Simulation summary

Crystal	Symmetry	Case	Method	Remark	Result
Si2CN4	Aea2, orthorhombic	Ta interstitial	DD-RSH-CAM	-	d_NN(Ta–N) at q = -3 2.02 angstrom; d_NN(Ta–C) at q = -4 2.14 angstrom
Al7BN8	Cm, monoclinic	Ta replacing Al, an ordered alloy, on the 4b site with 4 N neighbours at a mean 1.90 Å	r2SCAN	this charge state isn't settled	d_NN(Ta–N) at q = -2 2.04 angstrom; Ta dopant offset from the lattice site at q = -2 0.20 angstrom
scandium aluminum nitride ScAl7N8	Cm, monoclinic	Ta interstitial, an ordered alloy	HSE06	-	d_NN(Ta–N) at q = 0 2.05 angstrom